First-principles data

trigonal Sc2Pt2Sn [P3m1] | the RPA on formation and cohesion (on PBEsol's orbitals) (remark: from white Sn) | ΔEf^RPA: -1.14 eV/atom
orthorhombic Cs2CrSe2 [Ibam], double counting: following, kelvin: 600 | PBEsol+DMFT at 600 K, paramagnetic | Eg (DMFT, paramagnetic): 0.0 eV | largest long-lived local moment along one axis in paramagnetic DMFT: 4.0 μB | largest single-axis instantaneous local moment from dynamical mean-field theory: 4.07 μB
tetragonal Pt3PbP [P4/nmm] | r²SCAN+rVV10 | V/N: 17.9 Å³/atom
cubic disodium telluride [Fm-3m] | HSE06 | computed smallest direct gap: 2.88 eV | density: 2.99 g/cm^3 [observed: density 2.9 g/cm³]